Calculated properties

compound & space group & method & modulus of elasticity [GPa] \\
\hline
LiTiW3Si8N16 & No. 194 & r²SCAN & 191 \\
TiV2MoO10 & No. 4 & r²SCAN+rVV10 & 85 \\
PbBi30TcSe40S8 & No. 1 & r²SCAN+rVV10 & 43 \\
Hg2CdZnS4 & No. 3 & r²SCAN & 51 \\
Zn19Hf3Zr16NbN40 & Cm & r²SCAN & 220 \\
Hf2ZrO6 & P21/c & r²SCAN & 256 \\
Al5Si4C4N5 & No. 156 & r²SCAN+rVV10 & 380 \\
Mg29Ga2Te32 & P-42m & r²SCAN+rVV10 & 35 \\
KY2Th6Al14Te2 & No. 166 & r²SCAN & 113 \\
La3Cu5 & No. 63 & r²SCAN & 42 \\
Pt2SnSb & P-6m2 & r²SCAN & 118 \\
Co2SiP & No. 11 & r²SCAN & 341 \\
Zn7Al22O40 & No. 1 & r²SCAN & 277 \\
LiGdHg7Zn7Se8S8 & No. 8 & r²SCAN+rVV10 & 44 \\
Gd12Al17Si3O45N3 & No. 1 & r²SCAN & 274 \\
Cs2Ba4CuZn4Ge4Si25 & No. 82 & r²SCAN & 126 \\
Ba6Sr4V6O25 & No. 1 & r²SCAN & 71 \\
Cs5Cd4As2Te2I3 & No. 123 & r²SCAN & 27 \\
AgMg8Cd7Te16 & No. 6 & r²SCAN & 27 \\
Ag4Hg4V3O12(AsO4) & C2 & r²SCAN & 35 \\
MnAl2 & No. 139 & r²SCAN & 147 \\
Zr32BC24N7 & No. 123 & r²SCAN & 430 \\
GaAl2GeSiAs3 & No. 160 & r²SCAN & 120 \\
Na2CuZnAl3Si2 & No. 44 & r²SCAN & 88 \\